{"formula": "WMo3Se2S6", "sg": "P-6m2", "xc": "HSE06+D3", "formation energy [eV per atom]": -0.88}
{"formula": "HgBS", "sg": "P-3m1", "xc": "r2SCAN+rVV10", "plasma frequency along b [eV]": 3.92, "plasma frequency along c [eV]": 0.04, "highest plasma frequency of any direction [eV]": 3.92}
{"formula": "Zn(OH)2·H2O (010)", "sg": "P1", "xc": "DFT-r2SCAN", "remark": "may be polar", "surface energy [J/m²]": 0.91}
{"formula": "CuPtSi", "sg": "Pnma", "xc": "DFT-r2SCAN", "density [g/cm³]": 11.05, "energy above competing phases [meV/atom]": 70, "cohesive energy [eV/atom]": 5.14, "states at Fermi level [per eV per atom]": 0.28}